Computed values

Compound	Symmetry	Functional	Calculated energy band gap [eV]	experiment
cassiterite (SnO<sub>2</sub>)	-	r²SCANh	2.79	band gap = 3.5 eV (n-type electrode)
trigonal Pt<sub>2</sub>TeSe<sub>3</sub>	#156	hybrid DFT (HSE06)	0.42	-
monoclinic UNiBeTe	#11	r²SCAN+rVV10	0.00	-
cubic Pb<sub>2</sub>MgTeO<sub>6</sub>	-	DD-r²SCANH with spin-orbit coupling	4.49	-
cubic CsYMgF<sub>6</sub>	#216	hybrid DFT (HSE06)	9.40	-
GdScO3	Pnma	DFT-PBE	3.34	-
tetragonal K<sub>4</sub>CaSb<sub>2</sub>	#115	DFT-PBE	0.62	-
tetragonal CsInBr<sub>4</sub>	#82	DD-RSH-CAM with spin-orbit coupling	5.79	-
NaZnAs	P-6m2	hybrid DFT (HSE06)	0.87	-
LaCu5Al3	Cmcm	DFT (r2SCAN)	0.00	-
orthorhombic LiBeN	#62	hybrid DFT (HSE06)	4.06	-
monoclinic Cu<sub>2</sub>SiH<sub>2</sub>S<sub>4</sub>	#5	HSEsol	3.08	-